DFT results

At the r2SCAN level, tetragonal ScRh6Ir (space group P4/mmm) shows an absorption of a small sphere in water (400 to 700 nm) of 9.3 μm²/μm³ and an absorption of a small sphere in water (700 to 1350 nm) of 2.3 μm²/μm³.